First-principles data

Ni5Rh2Cu2 [C2/m] by r²SCAN => resistivity times mean free path along worst axis 11.7 ×10⁻¹⁶ Ω m², spin polarisation of current 58 %
HfTaNb14 [#65] by r²SCAN => resistivity times mean free path along worst axis 7.92 ×10⁻¹⁶ Ω m²
La2NiPt3Ge4 [P-4m2] by r²SCAN => resistivity times mean free path along worst axis 46.2 ×10⁻¹⁶ Ω m²
Sr2PdCuIn4 [Amm2] by r²SCAN => resistivity times mean free path along worst axis 22.2 ×10⁻¹⁶ Ω m²